Calculated properties

| Crystal | Symmetry | System | Theory | Remark | Result |
|---|---|---|---|---|---|
| alpha-quartz SiO$_2$ | P3$_2$21, no. 154 | potassium–zirconium complex ($\mathrm{K_{i}}$–$\mathrm{Zr_{Si}}$), charge 0, spin 1/2, about C1 symmetry, nucleus: Si with 4 O at 1.58 to 1.63 Å, 3.23 Å from the atom with the most spin | r2SCAN on HSE06 geometries | this charge is never the stable one | net spin within the atom's Voronoi cell 0.004 electrons |
| monoclinic ZrO2 | P21/c | Ge on Zr's site next to Sr on Zr's site, charge -1, spin 1/2, about C1 symmetry, nucleus: Zr with 7 O at 2.07 to 2.21 Å, 2.16 Å from the atom with the most spin | HSE | this charge is never the stable one | net spin within the atom's Voronoi cell -0.006 electrons; atomic s spin population ρ$_s$ (PAW sphere) -0.001 electrons; d-projected spin magnetization within the atom's PAW sphere -0.004 electrons |
| c-Si | - | interstitial copper ($\mathrm{Cu_{i}}$), charge 0, spin 1/2, about Td symmetry, nucleus: Si with 4 Si at 2.36 to 2.39 Å and 1 Cu at 2.42 Å, 2.42 Å from the atom with the most spin, mean of 4 alike | r2SCAN on HSE06 geometries | probably depends on the cell's size | net spin within the atom's Voronoi cell 0.017 electrons |
| C | Fd$\bar{3}$m, no. 227 | magnesium–germanium complex (MgC–GeC), charge +1, spin 1/2, about Cs symmetry, nucleus: C with 3 C at 1.47 to 1.60 Å and 1 Mg at 1.86 Å, with the most spin | r2SCAN on HSE06 geometries | - | net spin within the atom's Voronoi cell 0.295 electrons |
| tetragonal TiSrO$_3$ | I4/mcm, no. 140 | substitutional silver on the titanium site (AgTi), charge 0, spin 1/2, about C1 symmetry, nucleus: Ti with 6 O at 1.87 to 2.05 Å, 3.96 Å from the atom with the most spin, mean of 2 alike | r2SCAN on HSE06 geometries | this charge is never the stable one; some of the distortion may be the host's own | net spin within the atom's Voronoi cell 0.023 electrons |
| zinc-blende GaAs | - | interstitial iron ($\mathrm{Fe_{i}}$), charge +1, spin 3/2, about C3v symmetry, nucleus: Ga with 4 As at 2.41 to 2.53 Å and 1 Fe at 2.56 Å, 2.56 Å from the atom with the most spin, mean of 3 alike | HSE | - | net spin within the atom's Voronoi cell -0.004 electrons; atomic s spin population ρ$_s$ (PAW sphere) -0.003 electrons; p contribution to the site's PAW-sphere spin magnetisation -0.002 electrons; d-projected spin magnetization within the atom's PAW sphere -0.003 electrons |
| wurtzite AlN | P6$_3$mc, no. 186 | yttrium–hafnium complex (YAl–HfAl), charge -1, spin 1, about Cs symmetry, nucleus: Y with 5 N at 2.18 to 2.97 Å, part of the defect, 2.92 Å from the atom with the most spin | HSE | - | net spin within the atom's Voronoi cell 0.361 electrons; atomic s spin population ρ$_s$ (PAW sphere) 0.011 electrons; p contribution to the site's PAW-sphere spin magnetisation 0.060 electrons; d-projected spin magnetization within the atom's PAW sphere 0.287 electrons; N$_f$↑ − N$_f$↓ in the atom's PAW sphere 0.016 electrons |
| zinc-blende InP | - | vacancy–magnesium complex (VP–MgIn), charge +1, spin 1/2, about C3v symmetry, nucleus: P with 4 In at 2.52 to 2.59 Å, 2.52 Å from the atom with the most spin, mean of 6 alike | r2SCAN on HSE06 geometries | this charge is never the stable one | net spin within the atom's Voronoi cell 0.019 electrons |
| MgO | Fm-3m | Cr on Mg's site, charge 0, spin 2, about D4h symmetry, nucleus: Cr with 6 O at 2.07 to 2.20 Å, part of the defect and with the most spin | PBEsol on HSE06 geometries | - | net spin within the atom's Voronoi cell 3.566 electrons |
| polar orthorhombic HfO$_2$ | Pca2$_1$, no. 29 | silicon–silicon complex (SiHf–SiHf), charge -1, spin 1/2, about C1 symmetry, nucleus: Hf with 7 O at 2.05 to 2.68 Å, 3.24 Å from the atom with the most spin | PBEsol on HSE06 geometries | this charge is never the stable one; the electron may be partly the host's own | net spin within the atom's Voronoi cell 0.007 electrons |
| alpha-Al$_2$O$_3$ | R$\bar{3}$c, no. 167 | substitutional rhodium on the aluminum site (RhAl), charge -2, spin 1, about C3 symmetry, nucleus: Rh with 6 O at 2.13 to 2.27 Å, part of the defect and with the most spin | r2SCAN on HSE06 geometries | - | net spin within the atom's Voronoi cell 1.604 electrons |
| zircon (ZrSiO$_4$) | - | hydrogen–yttrium complex ($\mathrm{H_{i}}$–$\mathrm{Y_{Zr}}$), charge -1, spin 1/2, about C1 symmetry, nucleus: O with 1 Si at 1.61 Å and 2 Zr at 2.18 to 2.20 Å, 2.2 Å from the atom with the most spin | r2SCAN on HSE06 geometries | this charge is never the stable one | net spin within the atom's Voronoi cell 0.040 electrons |
| HfSiO$_4$ | I4$_1$/amd, no. 141 | hydrogen–silicon complex ($\mathrm{H_{i}}$–$\mathrm{Si_{Hf}}$), charge +2, spin 1/2, about C1 symmetry, nucleus: Hf with 8 O at 2.05 to 2.56 Å, 2.15 Å from the atom with the most spin | PBEsol on HSE06 geometries | - | net spin within the atom's Voronoi cell -0.009 electrons |
| cubic GaP | - | substitutional lithium on the gallium site (LiGa), charge -1, spin 1/2, about C3v symmetry, nucleus: P with 3 Ga at 2.34 Å and 1 Li at 2.54 Å, with the most spin | DD-PBE0 on HSE06 geometries | - | net spin within the atom's Voronoi cell 0.344 electrons |
| 4H-SiC | P63mc | Ga on Si's site next to Si on C's site, 4H polytype, charge 0, spin 1/2, on the hexagonal site of Si and the quasi-cubic site of C, about Cs symmetry, nucleus: C with 4 Si at 1.87 to 1.90 Å, 3.11 Å from the atom with the most spin, mean of 2 alike | r2SCAN on HSE06 geometries | - | net spin within the atom's Voronoi cell 0.050 electrons |
| ZrHfO$_4$ | Pc, no. 7 | hydrogen–tungsten complex ($\mathrm{H_{i}}$–$\mathrm{W_{Hf}}$), polar orthorhombic phase, Hf and Zr in alternate (001) planes, charge -2, spin 1/2, about C1 symmetry, nucleus: W with 1 H at 1.71 Å, 6 O at 2.06 to 2.29 Å and 1 Zr at 2.91 Å, part of the defect and with the most spin | DD-PBE0 on HSE06 geometries | - | net spin within the atom's Voronoi cell 0.776 electrons |